Relaxed structures from a DFT study of these cases:
- an N vacancy with added 2 H near the interface of pseudomorphic Al0.25Ga0.75N on GaN(0001)
- an N vacancy near the interface of pseudomorphic Al0.25Ga0.75N on GaN(0001)

They can include metastable forms and reference structures, such as a clean host or a free molecule. Learned potentials proposed many of the starting structures, and made any amorphous part.

A periodic cell (Al20Ga140H2N159, charge +1), relaxed in r2SCAN:
321
Lattice="12.7344 0 0 0 11.0283 0 0 0 25.7721" pbc="T T T"
N 3.183 1.841 0.669
N 6.366 1.843 0.714
N 9.549 1.841 0.669
N 12.733 1.843 0.714
N 1.589 4.597 0.715
N 4.776 4.596 0.713
N 7.956 4.597 0.714
N 11.142 4.596 0.713
N 3.183 7.357 0.714
N 6.367 7.355 0.667
N 9.548 7.357 0.712
N 12.732 7.355 0.668
N 1.592 10.113 0.711
N 4.774 10.113 0.712
N 7.959 10.111 0.713
N 11.138 10.113 0.712
Ga 1.595 0.926 1.334
Ga 4.77 0.926 1.334
Ga 7.963 0.925 1.335
Ga 11.135 0.926 1.334
Ga 3.183 3.673 1.334
Ga 6.367 3.679 1.347
Ga 9.548 3.673 1.335
Ga 12.732 3.679 1.346
Ga 1.585 6.44 1.332
Ga 4.782 6.438 1.33
Ga 7.952 6.438 1.335
Ga 11.143 6.438 1.33
Ga 3.183 9.196 1.34
Ga 6.366 9.187 1.334
Ga 9.549 9.193 1.345
Ga 12.732 9.191 1.329
N 1.592 0.93 3.293
N 4.773 0.929 3.294
N 7.959 0.926 3.294
N 11.138 0.929 3.294
N 3.182 3.681 3.296
N 6.366 3.682 3.303
N 9.548 3.68 3.295
N 12.732 3.683 3.303
N 1.588 6.444 3.293
N 4.78 6.438 3.288
N 7.955 6.439 3.294
N 11.138 6.438 3.288
N 3.184 9.203 3.293
N 6.366 9.194 3.292
N 9.548 9.196 3.299
N 12.731 9.201 3.285
Ga 3.183 1.845 3.928
Ga 6.367 1.844 3.927
Ga 9.548 1.845 3.93
Ga 12.732 1.844 3.924
Ga 1.591 4.603 3.918
Ga 4.775 4.602 3.923
Ga 7.958 4.601 3.928
Ga 11.138 4.602 3.923
Ga 3.191 7.365 3.905
Ga 6.367 7.358 3.927
Ga 9.547 7.357 3.924
Ga 12.724 7.366 3.909
Ga 1.589 10.118 3.918
Ga 4.778 10.118 3.921
Ga 7.957 10.116 3.925
Ga 11.139 10.118 3.921
N 6.368 1.849 5.888
N 9.547 1.849 5.889
N 12.733 1.85 5.889
N 3.182 1.85 5.892
N 1.59 4.615 5.889
N 4.773 4.603 5.889
N 7.957 4.602 5.891
N 11.14 4.603 5.888
N 3.2 7.376 5.86
N 6.367 7.359 5.886
N 9.547 7.359 5.884
N 12.715 7.376 5.861
N 1.59 10.123 5.878
N 4.78 10.124 5.88
N 7.957 10.118 5.885
N 11.136 10.124 5.88
Ga 1.59 6.486 6.443
Ga 1.59 0.928 6.515
Ga 4.779 0.929 6.515
Ga 7.957 0.925 6.519
Ga 11.137 0.929 6.515
Ga 3.184 3.687 6.505
Ga 6.366 3.684 6.522
Ga 9.548 3.685 6.522
Ga 12.73 3.686 6.503
Ga 4.776 6.443 6.51
Ga 7.957 6.441 6.517
Ga 11.138 6.443 6.51
Ga 3.187 9.21 6.503
Ga 6.367 9.198 6.514
Ga 9.547 9.198 6.514
Ga 12.728 9.211 6.503
N 1.59 6.534 8.38
N 1.59 0.931 8.476
N 4.774 0.936 8.474
N 7.957 0.924 8.479
N 11.141 0.936 8.474
N 0.016 3.697 8.499
N 3.161 3.698 8.498
N 6.356 3.686 8.49
N 9.556 3.686 8.487
N 4.771 6.436 8.474
N 7.957 6.437 8.476
N 11.142 6.437 8.474
N 3.188 9.22 8.464
N 6.366 9.194 8.474
N 9.548 9.194 8.476
N 12.726 9.22 8.462
Ga 1.589 4.709 8.93
Ga 0.001 1.838 9.11
Ga 3.179 1.839 9.109
Ga 6.367 1.842 9.114
Ga 9.547 1.844 9.111
Ga 4.764 4.604 9.118
Ga 7.958 4.602 9.11
Ga 11.147 4.605 9.117
Ga 3.194 7.387 9.078
Ga 6.367 7.355 9.107
Ga 9.547 7.354 9.109
Ga 12.719 7.389 9.076
Ga 1.589 10.119 9.103
Ga 4.783 10.123 9.104
Ga 7.956 10.112 9.111
Ga 11.133 10.123 9.103
H 1.581 5.293 10.556
N 3.21 7.384 11.043
N 12.702 7.389 11.038
N 3.205 1.763 11.062
N 6.368 1.831 11.073
N 9.547 1.834 11.068
N 12.712 1.762 11.067
N 4.71 4.574 11.086
N 7.96 4.587 11.071
N 11.199 4.575 11.084
N 6.362 7.327 11.063
N 9.552 7.325 11.068
N 1.588 10.096 11.063
N 4.797 10.094 11.062
N 7.955 10.098 11.069
N 11.123 10.095 11.061
H 1.597 3.771 11.629
Ga 1.593 0.888 11.719
Ga 4.806 0.878 11.719
Ga 7.959 0.908 11.714
Ga 11.107 0.879 11.718
Ga 6.367 3.665 11.706
Ga 9.547 3.663 11.717
Ga 4.768 6.425 11.716
Ga 7.955 6.422 11.715
Ga 11.148 6.426 11.715
Ga 1.587 6.593 11.661
Ga 3.198 9.213 11.698
Ga 6.373 9.165 11.71
Ga 9.541 9.167 11.698
Ga 12.716 9.213 11.709
Ga 3.266 3.516 11.813
Ga 12.649 3.52 11.801
N 6.366 3.663 13.647
N 1.558 6.409 13.598
N 3.181 9.173 13.641
N 9.547 9.174 13.643
N 1.623 0.922 13.676
N 4.747 0.915 13.675
N 7.989 0.924 13.671
N 11.107 0.916 13.675
N 3.208 3.607 13.729
N 9.549 3.627 13.671
N 12.708 3.644 13.704
N 4.805 6.435 13.668
N 7.926 6.436 13.671
N 11.171 6.434 13.667
N -0.001 9.137 13.664
N 6.367 9.138 13.668
Al 3.188 1.796 14.313
Ga 6.368 1.823 14.298
Al 9.547 1.823 14.284
Ga 12.729 1.794 14.326
Ga 1.591 4.564 14.29
Ga 4.794 4.588 14.318
Ga 7.957 4.583 14.296
Ga 11.122 4.589 14.317
Ga 3.186 7.333 14.28
Al 6.369 7.34 14.28
Ga 9.546 7.341 14.293
Al 12.729 7.332 14.264
Ga 1.591 10.088 14.295
Ga 4.779 10.087 14.298
Ga 7.958 10.095 14.292
Ga 11.136 10.087 14.297
N 3.182 1.817 16.191
N 9.551 1.827 16.173
N 6.366 1.863 16.248
N 1.56 4.565 16.236
N 7.927 4.564 16.246
N 0.006 7.334 16.153
N 6.365 7.34 16.169
N 3.177 7.371 16.23
N 9.55 7.375 16.244
N 1.621 10.076 16.244
N 4.743 10.075 16.246
N 7.989 10.08 16.244
N 11.111 10.075 16.246
N -0.001 1.854 16.263
N 4.809 4.567 16.258
N 11.168 4.567 16.257
Al 3.181 9.175 16.848
Ga 1.597 0.902 16.871
Ga 4.773 0.905 16.865
Ga 7.964 0.91 16.857
Ga 11.13 0.906 16.864
Ga 3.183 3.655 16.859
Al 6.369 3.664 16.858
Ga 9.546 3.656 16.863
Al 12.732 3.663 16.853
Ga 1.584 6.422 16.856
Ga 4.78 6.429 16.858
Ga 7.952 6.425 16.856
Ga 11.149 6.429 16.857
Ga -0.001 9.166 16.852
Ga 6.368 9.17 16.856
Al 9.548 9.178 16.851
N 0 3.668 18.739
N 6.367 3.667 18.743
N 3.182 9.179 18.735
N 9.549 9.182 18.738
N 1.623 0.927 18.817
N 4.743 0.928 18.813
N 7.991 0.93 18.808
N 11.107 0.928 18.812
N 3.181 3.63 18.808
N 9.549 3.63 18.812
N 1.558 6.443 18.805
N 4.806 6.446 18.807
N 7.925 6.444 18.807
N 11.176 6.446 18.807
N -0.001 9.141 18.804
N 6.366 9.144 18.807
Al 3.183 1.829 19.418
Ga 6.367 1.836 19.42
Al 9.549 1.83 19.419
Ga 12.732 1.837 19.419
Ga 1.585 4.583 19.419
Ga 4.78 4.585 19.417
Ga 7.952 4.585 19.42
Ga 11.148 4.585 19.417
Al -0.001 7.344 19.416
Al 6.366 7.345 19.415
Ga 3.182 7.351 19.418
Ga 9.549 7.352 19.417
Ga 1.596 10.094 19.419
Ga 4.768 10.095 19.418
Ga 7.964 10.098 19.417
Ga 11.135 10.095 19.418
N 3.183 1.834 21.302
N 9.549 1.834 21.303
N -0.001 7.348 21.301
N 6.366 7.348 21.301
N 6.367 1.871 21.373
N 12.733 1.872 21.372
N 1.558 4.572 21.371
N 4.807 4.572 21.371
N 7.925 4.572 21.372
N 11.174 4.572 21.37
N 3.182 7.385 21.371
N 9.55 7.386 21.37
N 1.623 10.085 21.372
N 4.741 10.085 21.371
N 7.991 10.086 21.371
N 11.109 10.085 21.371
Ga 1.597 0.919 21.976
Ga 4.768 0.918 21.977
Ga 7.964 0.918 21.978
Ga 11.135 0.918 21.977
Ga 3.183 3.665 21.977
Al 6.366 3.672 21.978
Ga 9.55 3.665 21.977
Al 12.733 3.672 21.978
Ga 1.584 6.433 21.978
Ga 4.781 6.433 21.977
Ga 7.951 6.433 21.977
Ga 11.148 6.433 21.977
Al 3.183 9.186 21.978
Ga 6.366 9.178 21.976
Al 9.549 9.186 21.977
Ga 12.733 9.178 21.977
N 1.625 0.939 23.931
N 4.739 0.939 23.931
N 7.992 0.938 23.932
N 11.106 0.939 23.931
N 3.182 3.636 23.932
N 9.549 3.635 23.931
N 6.366 3.675 23.869
N 12.733 3.676 23.869
N 1.556 6.452 23.932
N 4.809 6.452 23.931
N 7.923 6.452 23.931
N 11.176 6.452 23.931
N 6.366 9.149 23.93
N 12.732 9.149 23.931
N 3.183 9.189 23.869
N 9.549 9.189 23.867
Al 3.183 1.838 24.541
Ga 6.366 1.842 24.533
Al 9.549 1.838 24.542
Ga 12.733 1.842 24.532
Ga 1.587 4.592 24.533
Ga 4.778 4.592 24.532
Ga 7.954 4.592 24.533
Ga 11.145 4.592 24.532
Ga 3.183 7.356 24.532
Al 6.367 7.352 24.541
Ga 9.549 7.356 24.532
Al 12.733 7.352 24.541
Ga 1.594 10.107 24.531
Ga 4.771 10.107 24.532
Ga 7.961 10.107 24.533
Ga 11.136 10.107 24.532

A periodic cell (Al20Ga140H2N159, charge +3), relaxed in r2SCAN:
321
Lattice="12.7344 0 0 0 11.0283 0 0 0 25.7721" pbc="T T T"
N 0.004 1.848 0.731
N 3.192 1.842 0.671
N 6.375 1.843 0.706
N 9.553 1.84 0.664
N 1.595 4.597 0.738
N 4.784 4.597 0.715
N 7.963 4.6 0.707
N 11.153 4.595 0.73
N 0.007 7.357 0.672
N 3.189 7.359 0.715
N 6.375 7.357 0.662
N 9.552 7.36 0.707
N 1.599 10.11 0.706
N 4.782 10.111 0.706
N 7.965 10.112 0.709
N 11.143 10.111 0.708
Ga 1.607 0.919 1.309
Ga 4.785 0.922 1.315
Ga 7.967 0.923 1.321
Ga 11.132 0.92 1.313
Ga 0.004 3.68 1.344
Ga 3.198 3.671 1.318
Ga 6.378 3.676 1.326
Ga 9.546 3.67 1.312
Ga 1.594 6.449 1.318
Ga 4.792 6.443 1.312
Ga 7.958 6.441 1.319
Ga 11.146 6.449 1.309
Ga 0.003 9.196 1.315
Ga 3.192 9.2 1.325
Ga 6.374 9.188 1.319
Ga 9.552 9.195 1.332
N 1.607 0.913 3.278
N 4.79 0.922 3.279
N 7.967 0.924 3.287
N 11.135 0.919 3.282
N 3.202 3.676 3.309
N 6.383 3.675 3.286
N 9.548 3.673 3.281
N 4.793 6.443 3.276
N 7.964 6.437 3.286
N 1.6 6.451 3.31
N 11.142 6.452 3.278
N 0.004 9.202 3.282
N 3.195 9.204 3.286
N 6.377 9.193 3.284
N 9.553 9.197 3.294
N 0.012 3.684 3.375
Ga 0.006 1.786 3.864
Ga 3.201 1.817 3.892
Ga 6.378 1.84 3.91
Ga 9.549 1.839 3.914
Ga 1.637 4.622 3.857
Ga 4.812 4.612 3.887
Ga 7.962 4.603 3.909
Ga 11.101 4.628 3.864
Ga 3.218 7.375 3.887
Ga 6.381 7.362 3.913
Ga 9.544 7.365 3.911
Ga 12.722 7.375 3.892
Ga 1.602 10.103 3.909
Ga 4.793 10.115 3.907
Ga 7.962 10.116 3.913
Ga 11.14 10.109 3.91
N 0.007 1.808 5.873
N 3.199 1.804 5.854
N 6.377 1.845 5.877
N 9.556 1.846 5.88
N 4.821 4.614 5.85
N 7.976 4.604 5.876
N 11.123 4.619 5.873
N 3.222 7.381 5.85
N 6.38 7.358 5.876
N 9.555 7.359 5.877
N 12.712 7.383 5.855
N 1.598 10.109 5.878
N 4.794 10.113 5.873
N 7.965 10.116 5.877
N 11.141 10.119 5.878
N 1.623 4.613 6.037
Ga 12.71 3.662 6.077
Ga 3.315 3.612 6.418
Ga 1.601 6.579 6.418
Ga 1.613 0.906 6.507
Ga 4.805 0.906 6.509
Ga 7.961 0.919 6.51
Ga 11.123 0.913 6.511
Ga 6.399 3.678 6.505
Ga 9.538 3.671 6.51
Ga 4.798 6.446 6.5
Ga 7.965 6.44 6.508
Ga 11.137 6.461 6.508
Ga 3.207 9.214 6.505
Ga 6.38 9.193 6.508
Ga 9.547 9.197 6.507
Ga 12.728 9.218 6.509
Ga 1.67 4.64 8.311
N 3.247 3.648 8.409
N 1.6 6.503 8.41
N 1.596 0.914 8.467
N 4.775 0.923 8.47
N 7.96 0.923 8.47
N 11.138 0.919 8.471
N 6.373 3.678 8.468
N 9.552 3.674 8.471
N 4.778 6.434 8.461
N 7.962 6.435 8.469
N 11.142 6.441 8.468
N 0 9.19 8.472
N 3.192 9.195 8.469
N 6.369 9.194 8.468
N 9.548 9.194 8.47
N 0.057 3.708 8.787
Ga 12.733 1.741 9.122
Ga 3.187 1.829 9.1
Ga 6.369 1.838 9.107
Ga 9.541 1.834 9.117
Ga 4.796 4.608 9.098
Ga 7.95 4.604 9.106
Ga 11.06 4.644 9.123
Ga 3.208 7.364 9.098
Ga 6.373 7.361 9.104
Ga 9.537 7.366 9.111
Ga 12.728 7.356 9.102
Ga 1.6 10.093 9.109
Ga 4.786 10.114 9.107
Ga 7.955 10.114 9.11
Ga 11.135 10.096 9.107
H 0.332 3.866 9.764
N 6.356 1.839 11.063
N 9.546 1.834 11.068
N 12.725 1.813 11.083
N 3.152 1.863 11.053
N 4.754 4.604 11.054
N 7.945 4.602 11.06
N 11.119 4.6 11.084
N 0.009 7.314 11.055
N 3.181 7.338 11.054
N 9.552 7.341 11.065
N 6.361 7.354 11.056
N 1.586 10.108 11.064
N 4.769 10.116 11.062
N 7.953 10.109 11.064
N 11.143 10.087 11.062
H 1.741 4.684 11.338
Ga 1.594 0.903 11.742
Ga 4.776 0.916 11.717
Ga 7.945 0.911 11.719
Ga 11.098 0.868 11.735
Ga 6.366 3.671 11.707
Ga 9.489 3.662 11.735
Ga 4.787 6.442 11.721
Ga 7.95 6.44 11.719
Ga 11.13 6.444 11.743
Ga -0.001 9.187 11.721
Ga 3.187 9.202 11.707
Ga 6.364 9.191 11.716
Ga 9.535 9.181 11.708
Ga 3.277 3.634 11.767
Ga 1.605 6.537 11.768
Ga 12.461 3.517 11.865
N 6.355 3.676 13.641
N 3.178 9.183 13.641
N 9.544 9.188 13.644
N 1.617 0.93 13.68
N 4.732 0.939 13.663
N 7.982 0.937 13.668
N 11.105 0.93 13.677
N 3.171 3.64 13.674
N 9.542 3.638 13.676
N 12.718 3.666 13.696
N 1.556 6.442 13.675
N 4.801 6.449 13.666
N 7.922 6.449 13.667
N 11.167 6.449 13.681
N 12.73 9.144 13.666
N 6.36 9.155 13.665
Al 3.178 1.824 14.302
Ga 6.36 1.836 14.302
Al 9.538 1.832 14.297
Ga 12.73 1.796 14.344
Ga 1.592 4.595 14.323
Ga 4.782 4.603 14.315
Ga 7.943 4.598 14.308
Ga 11.104 4.612 14.344
Ga 3.196 7.356 14.315
Al 6.365 7.356 14.286
Ga 9.536 7.357 14.308
Al 12.72 7.353 14.304
Ga 1.59 10.095 14.31
Ga 4.772 10.107 14.3
Ga 7.951 10.108 14.301
Ga 11.132 10.095 14.309
N 3.177 1.838 16.177
N 9.547 1.836 16.177
N 6.361 1.873 16.244
N 1.554 4.574 16.25
N 4.799 4.576 16.249
N 7.921 4.575 16.248
N 12.732 7.349 16.178
N 3.178 7.385 16.249
N 6.362 7.35 16.169
N 9.546 7.386 16.249
N 1.618 10.088 16.249
N 4.738 10.091 16.243
N 7.985 10.09 16.244
N 11.108 10.087 16.249
N 12.729 1.868 16.266
N 11.165 4.576 16.266
Ga 1.598 0.916 16.877
Ga 4.766 0.92 16.866
Ga 7.958 0.92 16.864
Ga 11.125 0.916 16.875
Ga 3.18 3.665 16.873
Al 6.362 3.673 16.861
Ga 9.538 3.663 16.875
Al 12.728 3.673 16.872
Ga 1.581 6.437 16.874
Ga 4.781 6.437 16.869
Ga 7.946 6.436 16.866
Ga 11.142 6.441 16.877
Al 3.181 9.19 16.862
Ga 6.363 9.182 16.861
Al 9.544 9.189 16.86
Ga 12.73 9.181 16.872
N 6.363 3.676 18.743
N 12.732 3.676 18.75
N 3.181 9.189 18.743
N 9.548 9.19 18.743
N 1.623 0.937 18.818
N 4.739 0.938 18.811
N 7.989 0.938 18.81
N 11.107 0.937 18.817
N 3.18 3.638 18.815
N 9.547 3.637 18.817
N 1.556 6.45 18.816
N 4.805 6.451 18.812
N 7.923 6.451 18.811
N 11.173 6.452 18.818
N 6.364 9.152 18.808
N 12.732 9.151 18.816
Al 3.182 1.837 19.424
Ga 6.365 1.844 19.422
Al 9.547 1.837 19.424
Ga 12.732 1.843 19.428
Ga 1.583 4.591 19.43
Ga 4.779 4.591 19.425
Ga 7.949 4.592 19.424
Ga 11.145 4.591 19.428
Ga 3.182 7.359 19.425
Al 6.365 7.353 19.419
Ga 9.547 7.36 19.424
Al 12.733 7.352 19.426
Ga 1.596 10.104 19.427
Ga 4.768 10.105 19.421
Ga 7.962 10.105 19.419
Ga 11.133 10.104 19.425
N 3.183 1.84 21.309
N 9.551 1.839 21.308
N 0.001 7.352 21.31
N 6.367 7.353 21.303
N 0 1.878 21.38
N 6.367 1.877 21.373
N 1.559 4.577 21.381
N 4.807 4.577 21.376
N 7.926 4.577 21.375
N 11.176 4.577 21.38
N 3.183 7.39 21.377
N 9.552 7.39 21.376
N 1.625 10.092 21.378
N 4.742 10.091 21.373
N 7.992 10.091 21.371
N 11.11 10.091 21.377
Ga 1.598 0.925 21.98
Ga 4.77 0.923 21.975
Ga 7.965 0.923 21.974
Ga 11.136 0.924 21.979
Al 0 3.677 21.983
Ga 3.184 3.67 21.981
Al 6.367 3.677 21.976
Ga 9.551 3.67 21.978
Ga 1.586 6.437 21.981
Ga 4.783 6.438 21.976
Ga 7.952 6.438 21.974
Ga 11.149 6.437 21.98
Ga 0 9.183 21.977
Al 3.185 9.191 21.977
Ga 6.368 9.184 21.973
Al 9.55 9.192 21.975
N 1.628 0.943 23.94
N 4.743 0.942 23.932
N 7.996 0.941 23.929
N 11.112 0.942 23.938
N 3.184 3.64 23.941
N 9.555 3.639 23.937
N 0.004 3.679 23.881
N 6.369 3.678 23.869
N 1.56 6.453 23.942
N 4.813 6.455 23.934
N 7.926 6.456 23.929
N 11.18 6.454 23.94
N 0.002 9.151 23.934
N 3.187 9.192 23.869
N 6.37 9.153 23.929
N 9.552 9.193 23.867
Ga 0.002 1.845 24.531
Al 3.189 1.84 24.536
Ga 6.372 1.844 24.521
Al 9.552 1.84 24.533
Ga 1.591 4.595 24.534
Ga 4.784 4.596 24.524
Ga 7.957 4.598 24.521
Ga 11.149 4.595 24.531
Al 0.003 7.355 24.537
Ga 3.188 7.359 24.525
Al 6.372 7.356 24.531
Ga 9.55 7.36 24.521
Ga 1.598 10.108 24.52
Ga 4.777 10.109 24.52
Ga 7.965 10.11 24.523
Ga 11.14 10.108 24.522

A periodic cell (Al20Ga140H2N159, charge +3), relaxed in r2SCAN:
321
Lattice="12.7344 0 0 0 11.0283 0 0 0 25.7721" pbc="T T T"
N 3.184 1.837 0.693
N 6.369 1.839 0.72
N 9.55 1.838 0.669
N 12.733 1.84 0.725
N 1.591 4.593 0.729
N 4.776 4.593 0.726
N 7.958 4.594 0.714
N 11.143 4.593 0.718
N -0.001 7.35 0.674
N 3.183 7.353 0.72
N 6.368 7.35 0.67
N 9.55 7.353 0.715
N 1.592 10.106 0.722
N 4.775 10.106 0.721
N 7.962 10.107 0.714
N 11.139 10.107 0.715
Ga 1.587 0.915 1.319
Ga 4.781 0.915 1.318
Ga 7.968 0.918 1.323
Ga 11.131 0.918 1.322
Ga 3.184 3.677 1.326
Ga 6.372 3.677 1.335
Ga 9.549 3.669 1.325
Ga 12.729 3.678 1.339
Ga 1.585 6.439 1.328
Ga 4.782 6.44 1.324
Ga 7.956 6.435 1.326
Ga 11.143 6.436 1.325
Ga 3.184 9.188 1.335
Ga 6.373 9.181 1.323
Ga 9.55 9.188 1.338
Ga 12.728 9.182 1.324
N 1.589 0.915 3.316
N 4.781 0.914 3.313
N 7.964 0.916 3.288
N 11.136 0.915 3.289
N 3.183 3.669 3.332
N 6.372 3.677 3.298
N 9.549 3.672 3.291
N 12.73 3.678 3.309
N 1.589 6.435 3.303
N 4.778 6.436 3.292
N 7.958 6.432 3.291
N 11.14 6.434 3.292
N 3.184 9.188 3.3
N 6.372 9.185 3.289
N 9.55 9.189 3.299
N 12.729 9.187 3.291
Ga 3.187 1.821 3.809
Ga 6.389 1.844 3.903
Ga 9.549 1.838 3.915
Ga 12.713 1.838 3.899
Ga 1.577 4.603 3.911
Ga 4.796 4.606 3.905
Ga 7.965 4.599 3.916
Ga 11.129 4.6 3.91
Ga 3.188 7.351 3.911
Ga 6.375 7.351 3.916
Ga 9.547 7.353 3.916
Ga 12.723 7.353 3.911
Ga 1.586 10.088 3.907
Ga 4.783 10.088 3.905
Ga 7.961 10.108 3.915
Ga 11.137 10.107 3.915
N 9.55 1.846 5.88
N 12.698 1.842 5.871
N 6.402 1.851 5.871
N 1.574 4.613 5.906
N 4.801 4.616 5.876
N 7.961 4.598 5.883
N 11.131 4.6 5.882
N 6.377 7.349 5.88
N 3.189 7.359 5.884
N 9.549 7.353 5.882
N 12.719 7.354 5.881
N 1.582 10.085 5.877
N 4.786 10.082 5.874
N 7.96 10.112 5.882
N 11.137 10.111 5.883
N 3.179 1.844 5.989
Ga 1.452 0.848 6.495
Ga 4.932 0.84 6.496
Ga 7.985 0.915 6.515
Ga 11.108 0.911 6.514
Ga 6.384 3.684 6.518
Ga 9.542 3.678 6.513
Ga 12.697 3.671 6.477
Ga 3.206 3.78 6.46
Ga 7.965 6.432 6.513
Ga 11.128 6.435 6.51
Ga 1.583 6.481 6.474
Ga 4.791 6.456 6.512
Ga 3.185 9.193 6.518
Ga 6.391 9.171 6.515
Ga 9.546 9.186 6.513
Ga 12.71 9.179 6.513
H 3.214 1.717 7.005
N 1.591 0.922 8.459
N 4.769 0.926 8.456
N 7.956 0.922 8.473
N 11.14 0.921 8.475
N 3.194 3.671 8.467
N 6.363 3.679 8.478
N 9.549 3.677 8.476
N 12.719 3.669 8.483
N 4.775 6.437 8.473
N 7.957 6.435 8.474
N 11.14 6.435 8.475
N 1.591 6.451 8.479
N 3.181 9.193 8.478
N 6.366 9.194 8.472
N 9.548 9.192 8.475
N 12.733 9.191 8.475
Ga 1.586 4.6 8.791
Ga 6.373 1.842 9.115
Ga 9.544 1.84 9.113
Ga 12.726 1.821 9.107
Ga 4.792 4.612 9.107
Ga 7.96 4.603 9.108
Ga 11.119 4.609 9.104
Ga 3.2 7.361 9.106
Ga 6.374 7.359 9.112
Ga 9.543 7.357 9.112
Ga 12.713 7.361 9.104
Ga 1.588 10.103 9.114
Ga 4.781 10.107 9.109
Ga 7.958 10.112 9.114
Ga 11.134 10.108 9.107
Ga 3.181 1.827 9.152
N 0.009 1.835 11.062
N 3.168 1.848 11.075
N 6.36 1.841 11.066
N 9.551 1.842 11.064
N 4.759 4.607 11.063
N 7.956 4.605 11.064
N 11.146 4.607 11.063
N -0.001 7.338 11.059
N 3.186 7.343 11.063
N 9.553 7.349 11.068
N 6.363 7.355 11.063
N 1.588 10.114 11.068
N 4.775 10.116 11.062
N 7.955 10.113 11.067
N 11.143 10.106 11.063
H 1.659 4.592 11.209
Ga 1.586 0.907 11.743
Ga 4.795 0.907 11.732
Ga 7.957 0.917 11.72
Ga 11.115 0.898 11.723
Ga 6.384 3.674 11.712
Ga 9.52 3.671 11.723
Ga 4.791 6.446 11.733
Ga 7.956 6.443 11.722
Ga 11.128 6.444 11.735
Ga 3.192 9.215 11.713
Ga 6.372 9.191 11.72
Ga 9.541 9.189 11.709
Ga 12.724 9.209 11.725
Ga 3.31 3.614 11.783
Ga 12.557 3.575 11.781
Ga 1.594 6.615 11.787
N 6.362 3.679 13.645
N 3.181 9.188 13.646
N 9.549 9.194 13.646
N 1.621 0.935 13.678
N 4.739 0.941 13.671
N 7.987 0.942 13.668
N 11.114 0.94 13.668
N 3.177 3.644 13.676
N 9.552 3.644 13.668
N 0.002 3.679 13.652
N 1.56 6.448 13.675
N 4.806 6.453 13.674
N 7.926 6.453 13.67
N 11.171 6.453 13.674
N -0.001 9.152 13.669
N 6.364 9.159 13.669
Al 3.181 1.824 14.306
Ga 6.369 1.84 14.308
Al 9.547 1.839 14.29
Ga 12.733 1.818 14.325
Ga 1.59 4.596 14.319
Ga 4.792 4.608 14.322
Ga 7.956 4.601 14.307
Ga 11.123 4.61 14.322
Ga 3.203 7.363 14.323
Al 6.372 7.359 14.292
Ga 9.542 7.36 14.307
Al 12.716 7.359 14.305
Ga 1.591 10.102 14.313
Ga 4.778 10.109 14.309
Ga 7.957 10.113 14.303
Ga 11.135 10.107 14.307
N 3.182 1.841 16.179
N 9.55 1.839 16.172
N 6.365 1.875 16.248
N 1.559 4.578 16.246
N 7.926 4.578 16.247
N 0 7.352 16.178
N 6.365 7.354 16.174
N 9.55 7.389 16.249
N 4.742 10.093 16.249
N 7.988 10.093 16.247
N 11.112 10.093 16.248
N -0.001 1.876 16.253
N 4.803 4.578 16.253
N 11.173 4.578 16.252
N 3.181 7.389 16.254
N 1.622 10.092 16.251
Ga 1.598 0.922 16.875
Ga 4.77 0.923 16.871
Ga 7.964 0.923 16.866
Ga 11.13 0.923 16.871
Ga 3.183 3.669 16.876
Al 6.368 3.675 16.865
Ga 9.546 3.667 16.87
Al 12.731 3.677 16.869
Ga 1.583 6.44 16.876
Ga 4.785 6.44 16.875
Ga 7.951 6.438 16.868
Ga 11.145 6.44 16.873
Al 3.183 9.194 16.867
Ga 6.367 9.185 16.867
Al 9.548 9.192 16.861
Ga 12.732 9.186 16.872
N 0 3.677 18.748
N 6.365 3.677 18.746
N 3.182 9.191 18.748
N 9.55 9.191 18.744
N 1.624 0.939 18.817
N 4.741 0.939 18.815
N 7.99 0.94 18.812
N 11.109 0.939 18.815
N 3.181 3.639 18.817
N 9.55 3.639 18.814
N 1.558 6.451 18.817
N 4.807 6.453 18.817
N 7.925 6.453 18.813
N 11.175 6.453 18.815
N -0.001 9.153 18.816
N 6.365 9.153 18.813
Al 3.183 1.838 19.428
Ga 6.367 1.845 19.427
Al 9.549 1.839 19.423
Ga 12.733 1.845 19.429
Ga 1.585 4.592 19.432
Ga 4.781 4.592 19.429
Ga 7.952 4.593 19.426
Ga 11.147 4.592 19.428
Ga 3.183 7.36 19.43
Al 6.367 7.354 19.424
Ga 9.549 7.361 19.425
Al 12.733 7.353 19.426
Ga 1.597 10.106 19.43
Ga 4.769 10.107 19.428
Ga 7.964 10.107 19.424
Ga 11.135 10.106 19.426
N 3.183 1.839 21.313
N 9.55 1.838 21.308
N 0 7.352 21.31
N 6.366 7.352 21.308
N 0 1.876 21.381
N 6.366 1.876 21.379
N 1.559 4.576 21.383
N 4.806 4.576 21.381
N 7.925 4.576 21.378
N 11.175 4.576 21.379
N 3.183 7.39 21.381
N 9.55 7.39 21.376
N 1.624 10.091 21.382
N 4.741 10.091 21.38
N 7.991 10.091 21.376
N 11.109 10.09 21.378
Ga 1.598 0.923 21.985
Ga 4.768 0.923 21.983
Ga 7.965 0.922 21.979
Ga 11.135 0.923 21.98
Al -0.001 3.676 21.985
Ga 3.183 3.668 21.986
Al 6.366 3.676 21.983
Ga 9.55 3.668 21.979
Ga 1.584 6.437 21.983
Ga 4.782 6.437 21.982
Ga 7.952 6.437 21.979
Ga 11.148 6.437 21.98
Al 3.183 9.19 21.984
Ga 6.367 9.183 21.98
Al 9.55 9.19 21.979
Ga 12.733 9.182 21.981
N 1.627 0.939 23.946
N 4.739 0.939 23.944
N 7.993 0.939 23.936
N 11.108 0.939 23.938
N 3.183 3.635 23.946
N 9.55 3.636 23.936
N 0 3.676 23.879
N 6.365 3.676 23.877
N 1.557 6.451 23.942
N 4.809 6.452 23.94
N 7.924 6.453 23.935
N 11.177 6.453 23.937
N -0.001 9.149 23.939
N 6.366 9.15 23.937
N 3.183 9.19 23.878
N 9.55 9.19 23.872
Al 3.183 1.837 24.547
Ga 6.369 1.842 24.529
Al 9.55 1.838 24.538
Ga 12.732 1.842 24.532
Ga 1.587 4.593 24.534
Ga 4.779 4.593 24.533
Ga 7.956 4.594 24.528
Ga 11.144 4.593 24.53
Ga 3.183 7.355 24.531
Al 6.368 7.351 24.539
Ga 9.55 7.356 24.528
Al 12.733 7.351 24.541
Ga 1.594 10.105 24.53
Ga 4.773 10.105 24.53
Ga 7.963 10.106 24.527
Ga 11.137 10.106 24.528
